Calculated properties

crystal & space group & theory & near-Fermi-level density of states (DOS, window half-width ≈ 0.2 eV) [states/eV per atom] \\
\hline
tetragonal Mo$_2$TiSiN$_2$ & #99 & TM & 0.895 \\